At the r2SCAN + T-matrix and Boltzmann transport level, the Si_Hf defect in monoclinic HfO₂ (space group P2₁/c, #14) (charge -2, defect conc. 1E20 cm-3, w/o free-carrier scattering) (remark: this method missed its lab check on dopants that give free carriers; the defect's scattering is probably a little low; the host's anharmonic force constants fit less well than usual) shows a mean phonon-defect scattering rate from the force-constant change alone (1.5 THz) of 6.4 ns⁻¹, a mean phonon-defect scattering rate from the force-constant change alone (2 THz) of 29 ns⁻¹, a mean phonon-defect scattering rate from the force-constant change alone (3 THz) of 85 ns⁻¹, a mean phonon-defect scattering rate from the force-constant change alone (4 THz) of 71 ns⁻¹, a mean phonon-defect scattering rate from the force-constant change alone (6 THz) of 76 ns⁻¹ and a mean phonon-defect scattering rate from the force-constant change alone (8 THz) of 100 ns⁻¹.
According to scalar-relativistic Hartree-Fock, an isolated pair of neutral Te and Ba atoms (lowest electronic state found, spin-unrestricted) (remark: unlike r2SCAN's) has a net number of unpaired spins (0.6 Å apart) of 4, a net number of unpaired spins (0.8 Å apart) of 6 and a net number of unpaired spins (2 Å apart) of 2.